compound, space group, case, theory, remark, result
CCCCC on Si-terminated NbSi2(10-12), -, -, RPBE//rev-vdW-DF2, the same calculation in rev-vdW-DF2 missed its lab check, formation energy relative to CH4(g) and H2(g) 9.35 eV
gaseous MoCl4(OtBu), -, name: (tert-butoxo)tetrachloromolybdenum, ωB97M-V//ωB97X-D3(BJ), -, cation relaxation energy (E_rearranged − E_neutral geometry) -0.70 eV
HF adsorbed on bare monoclinic ZrO2(001), -, "coverage 0.93 per nm², reacted: split into F (on Zr) and H (on O), 1 F-H bond opened", r2SCAN+rVV10, "the surface is metastable, as it has a lower form", "net Bader charge on the adsorbate's original atoms -0.11 e; adsorption-induced change in vacuum level, ΔE_vac 0.26 eV"
CsHg2, Imma, "r2SCAN structure, axes a < b < c", PBEsol + Boltzmann transport with a constant relaxation time, the same calculation in r2SCAN missed its lab check on Hall coefficients for a constant mean free path; a component's sign depends on the scattering that is assumed, "ordinary R_H at 295 K (H ∥ a, low-field limit, negative if electron-like) -7.58 ×10⁻¹⁰ m³/C; initial slope dρ_H/dB of the ordinary Hall resistivity for B ∥ b at 295 K (negative if electron-like) -7.42 ×10⁻¹⁰ m³/C; normal Hall coefficient at 295 K in a weak magnetic field parallel to c (negative for n-type conduction) -3.12 ×10⁻¹⁰ m³/C; orientationally averaged weak-field ordinary Hall coefficient at 295 K -6.04 ×10⁻¹⁰ m³/C"
Al(111) substrate with a pseudomorphic Zn coating, -, -, PBEsol, the same calculation in r2SCAN+rVV10 missed its lab check on wetting, "wetting energy per atom for monolayer 1 (relative to unstrained bulk metal, negative if wetting is favorable) -0.01 eV; film growth energy per atom for monolayer 2, referenced to the relaxed bulk metal 0.05 eV; film growth energy per atom for monolayer 3, referenced to the relaxed bulk metal 0.02 eV; change in surface free energy from the first ML at 0 K, with the metal chemical potential set to the bulk metal -0.03 J m-2; per-atom atomization energy of the first adsorbed monolayer, to free atoms and the bare substrate 1.59 eV; subsurface burial energy of the first monolayer, per atom (negative if burial is favored) 0.06 eV"
amorphous SiO2 with 4.1 OH/nm², -, "trimethylindium adsorbed on a full inhibitor layer of (dimethylamino)trimethylsilane (bound by SiMe3(NMe2) + H* → SiC3H9* + C2H7N; 2.8 per nm²), lateral cell area: 1.45 nm²", r2SCAN+rVV10, not checked against measurements; one patch of a glass that a learned potential made; the slab has a lower form, molecular adsorption energy (negative if bound) -0.61 eV
cubic W (tungsten), Im-3m, "B atoms dispersed at random in the lattice interstices, 3.0 for every 100 atomic sites of the perfect crystal", PBEsol, -, density 19.3 g/cm^3; (V − V_perfect)/V_perfect at equal number of lattice sites (uncertainty ≥ 0.5 pp) 1.8 %
AlN(0001) with NH3 on one quarter of the topmost Al atoms and NH2 on all the others, -, "band of the antisymmetric N-H stretch of hydrogen-bonded NH3 bonded to Al (3 modes per cell), lateral cell size 1.0 nm²", PBEsol, not checked against measurements; the slab has an unscreened polarization field, per-cell infrared absorption intensity for light polarized normal to the surface 0.1 km/mol
bare m-HfO2(-111) surface, -, "F atom (bonded to Hf of the surface) of reacted MoF6 (split into F5Mo (on Hf and O) and F (on Hf)), surface coverage 0.76 nm⁻²", PBEsol ΔSCF on r2SCAN+rVV10 geometries, "its lab check passed, but had no case like this; other products may be lower", F 1s XPS peak position on a binding-energy scale zeroed at the adsorbate-free surface's vacuum level and calibrated with one measured line 689.11 eV
hydrogen-terminated silicon (110) surface with one H atom on each topmost Si, -, "SiHCl3 adsorbed, lateral cell area: 1.25 nm²", optB88-vdW//r2SCAN+rVV10, not checked against measurements, molecular adsorption energy (negative if bound) -0.41 eV
amorphous Si3N4 with areal densities of 4.3 × 10¹⁴ NH2/cm² and 4.3 × 10¹⁴ NH/cm², -, "C atom (in C6MoO6; bonded to O and Mo; 2.2 Å above the adsorbate-free surface's top heavy atom; one of 4 alike) of reacted Mo(CO)6 (turned into C6H2MoNO6 (with NH2 from the slab, on Si)), surface coverage 0.86 nm⁻²", r2SCAN ΔSCF on r2SCAN+rVV10 geometries, "its lab check passed, but had no case like this; one small patch, and a learned potential made the glass; the surface is metastable, as it has a lower form; other products may be lower", C 1s XPS peak position on a binding-energy scale zeroed at the adsorbate-free surface's vacuum level and calibrated with one measured line 290.75 eV
aqueous cleavage of the Si-N bond of SiCl(OH)2-NHSiH3 (a cluster model of nitride with leftover Cl) by F⁻, -, "explicit solvation by 3 further H2O, 1 mol dm⁻³ etchant, by an associative mechanism", ωB97M-V/SMD//B3LYP-D4, this method missed its lab check; the change with temperature is unreliable; a lower path may exist; ωB97M-V's Si-N barriers are far below those from measured etch rates, "overall free-energy barrier ΔG‡ (80 °C, largest climb from the reactants or any earlier minimum) 87.9 kJ/mol; log10 k (Eyring, per bond, k in s⁻¹, 80 °C, 1 M etchant) -0.1"
gas-phase dissociation SnMe(OMe) → SnMe + OCH3, -, -, r2SCAN-D4//ωB97X-D3(BJ), not checked against measurements, energy required to break the bond at T = 0 K 3.23 eV
amorphous InGaZnO4 with 6.9 OH per nm², -, "surface Ga atom (bonded to 3 O, and to N of the adsorbate; 1.0 Å below the adsorbate-free surface's top heavy atom) beside reacted Zr(NMe2)4 (turned into C8H25N4Zr (with H from the slab, on Ga and O)), coverage 0.86 per nm²", r2SCAN ΔSCF on r2SCAN+rVV10 geometries, "its lab check passed, but had no case like this; one small patch, and a learned potential made the glass; the surface is metastable, as it has a lower form; its calibration, in a metal, may not carry over; other products may be lower", Ga 2p3/2 XPS peak position on a binding-energy scale zeroed at the adsorbate-free surface's vacuum level and calibrated with one measured line 1121.92 eV
the reaction RhCl(PF3)* → RhCl* + PF3* on Rh(111) precovered with 4.0 I per nm², -, 1.01 nm² cell, r2SCAN+rVV10//rev-vdW-DF2, this method puts whole depositions too far uphill; the slab's lower magnetic state isn't used, energy of reaction with all species adsorbed separately -0.32 eV
one Li atom on free-standing monolayer 1H-WS2 with a vacancy of one W and all its six S neighbours, -, "where it lands, in a periodic sheet of 74 atoms", r2SCAN+rVV10, -, HOMO energy relative to the vacuum level on the atom's side -5.65 eV; lowest unoccupied level relative to vacuum on the atom side -5.23 eV
"Bi-doped Si (Fd-3m, 7.7×10²⁰ cm⁻³, 1.56 at.% substitutional Bi)", -, "periodic charge-neutral doping, pristine r2SCAN lattice constants, SOC not included", HSE06 on r2SCAN geometries, not checked against measurements, dopant-induced VB edge shift (host-core reference) -0.017 eV; unfolded weight at the valence band edge E_v 98 %; Bi share of the VB edge 3.5 %; E_C(doped) − E_C(undoped) with the host cores aligned -0.099 eV; Bloch spectral weight of the CB edge 89 %; Bi contribution to the conduction band minimum 6.1 %
4H-silicon carbide, -, "In_Si, 4H polytype, charge 0, spin 1/2, on the hexagonal site of Si, about C1 symmetry, nucleus: C with 4 Si at 1.89 to 1.90 Å, 2.89 Å from the atom with the most spin", DD-PBE0 on HSE06 geometries, -, carbon-13 contact hyperfine coupling 9.11 MHz; axial component b of the carbon-13 hyperfine tensor (A∥ = a + 2b) 10.9 MHz; Voronoi spin population of the atom 0.096 electrons
excess Cu atom in non-crystalline La2Si2O7, -, "+2 charge state, Fermi level at the middle of the gap, averaged over supercells using the most stable site in each", PBEsol on r2SCAN geometries, not checked against measurements; a learned potential made the glass, formation energy in the Cu-rich limit (bulk Cu reference) 1.66 eV; solution energy relative to an isolated Cu atom -2.41 eV
a-In–Ga–Zn–O with cation ratio In:Ga:Zn = 3:1:2, -, "O atom (bonded to 2 In and 1 Zn; to 2 In and 2 Zn without the defect; 3.04 Å from the defect) at interstitial H (charge -1; as H on metal; nearest metals Zn at 1.7 Å, Ga at 1.8 Å, In at 2.6 Å, Ga at 3.2 Å and Zn at 3.2 Å)", LAK on r2SCAN geometries, such values missed their lab check; a learned potential made the glass; usually not the lowest form at this charge, ¹⁷O quadrupolar coupling constant C_Q 3.40 MHz
oxidation of the Si–Ge bond in Si(OSiH3)3-GeH3 (a cluster model of native-oxide-covered SiGe) by aqueous peracetic acid, -, "reactants plus 3 explicit H2O, etchant conc. 1 M, multistep oxidative route", ωB97M-V/SMD//B3LYP-D4, this method missed its lab check; the change with temperature is unreliable; ωB97M-V's barriers for Ge and SiGe are far above those from measured etch rates, "overall free-energy barrier ΔG‡ (80 °C, largest climb from the reactants or any earlier minimum) 99.3 kJ/mol; log10 k (Eyring, per bond, k in s⁻¹, 80 °C, 1 M etchant) -1.8"
gaseous PEt3, -, name: triethylphosphine, ωB97M-V//ωB97X-D3(BJ), not checked against measurements, IP_ad 7.53 eV
ClF3 adsorbed on bare C54-TiSi2(001), -, "coverage 0.64 per nm², reacted: split into Cl (on Ti) and 3 × F (on Ti), 3 Cl-F bonds opened", optB88-vdW, "not checked against measurements; the thin slab distorts; the surface is metastable, as it has a lower form", adsorption energy of the reacted state relative to the gas-phase molecule (negative if exothermic) -14.53 eV
cleavage of the Ge–Si bond by aqueous OH⁻ in the Ge(SiH3)2(OH)-SiH3 cluster model of SiGe, -, "3 additional explicit water molecules, 1 M etchant, direct pathway without adduct formation", ωB97M-V/C-PCM//B3LYP-D4, "this method missed its lab check; no saddle was found, so a constrained structure stands in for it", "relative free energy of the first TS at 25 °C (Ge–O formation, Ge–Si rupture and H transfer, separated reactants taken as zero) 84.3 kJ/mol"
the gas-phase ion-pair formation e⁻ + BMeEt → BEt⁺ (rearranged) + CH3⁻ + e⁻, -, -, PBE0-D3(BJ)//ωB97X-D3(BJ), not checked against measurements, minimum energy thermochemically required for the reaction at 0 K 11.73 eV
"Ru (0001), bare", -, "RuO4 adsorbed on a full inhibitor layer of methanesulfonic acid (bound by MeSO3H → CH3SO3* + ½ H2; 5.7 per nm²), less one molecule per cell,, lateral cell area: 1.57 nm²", r2SCAN+rVV10, not checked against measurements, molecular adsorption energy (negative if bound) -3.23 eV
gaseous SiHI, -, name: iodosilylene, ωB97X-D3(BJ), -, zero-point energy 0.200 eV
a-In–Ga–Zn–O with cation ratio In:Ga:Zn = 2:1:1, -, "In atom (with a share of the trapped electrons; neighbours O at 2.08, 2.11, 2.21 and 2.27 Å; nearest metal In at 3.03 Å; 2.26 Å from the defect) at an O vacancy holding one H (charge -1; as H on metal; the missing O was bonded to 2 In and 1 Ga; nearest metals In at 1.9 Å, Ga at 2.1 Å, In at 2.3 Å, Zn at 2.7 Å and Zn at 3.2 Å)", LAK ΔSCF on r2SCAN geometries, "not checked against measurements; a learned potential made the glass; it may ionize in a larger cell; metals trap two of the electrons, and in HSE06 such forms are almost never as stable as charge +1; without the cell's charged background, about 0.2 eV higher per unit of positive charge", ΔE_B(In 3d) with respect to the pristine-film In average -0.67 eV
Al3Sc, -, "(243) surface, L12 structure, unreconstructed, vicinal to (111), lowest-energy edge termination in PBEsol at midway chemical potentials, whose least coordinated atom is Sc with 6 neighbours, with 0.33 more Sc atoms per period than the crystal and its terraces would have", r2SCAN+rVV10 on rescaled PBEsol geometries, not checked against measurements, WF 3.82 eV
cluster of 6 Mo atoms on a single layer of 1T-HfS2, -, "most favorable adsorption geometry found, cluster unreacted with the surface", PBEsol, the same calculation in r2SCAN+rVV10 missed its lab check; rests on an intact structure that is metastable against reacting with the surface, "cluster binding energy per atom vs. separated adatoms on the surface (positive = bound) 0.36 eV; adatom detachment energy (one atom, final state an isolated adatom) 0.67 eV; formation energy per metal atom (reference: bulk metal) 2.13 eV; E_b/n relative to isolated gas-phase atoms (positive = bound) 4.99 eV; energy cost of dividing into two surface-bound clusters with 4 and 2 atoms 1.75 eV; energy cost of dividing into two surface-bound clusters with 3 and 3 atoms 2.59 eV"
ZrCp2Cl2 adsorbed on bare Cu(111), -, "adsorbed as the whole molecule, 1.14 per square nanometre", r2SCAN+rVV10, -, "distortion energy of the surface on adsorption 0.08 eV; adsorbate contribution to the deformation energy 0.95 eV; adsorbate-slab interaction energy, excluding deformation energies -2.17 eV; E_c^nl contribution to E_ads -0.96 eV"
wurtzite AlN with Gd on 16.7% of the cation sites, -, "(0001) film at 0% biaxial strain, one quasi-random Al40Gd8N48 cell, single domain", r2SCAN+rVV10, not checked against measurements, elastic modulus C11 312 GPa; elastic modulus C12 137 GPa; elastic modulus C13 115 GPa; elastic modulus C33 302 GPa; elastic modulus C44 92 GPa